Computed values

Crystal; Space group; System; Functional; Surface formation energy [J/m^2]
rubidium stannate (Rb2SnO3); Cmcm; (110)-oriented surface; r2SCAN meta-GGA; 0.39
orthorhombic perovskite lanthanum yttriate (011) surface; -; -; r2SCAN meta-GGA; 1.32
Ca16Bi12Sc15TaS20; R3m; (01-15) surface; r2SCAN+rVV10; 0.79
tricalcium arsenate (Ca3(AsO4)2); C2/c; (10-1)-oriented surface; r2SCAN meta-GGA; 0.83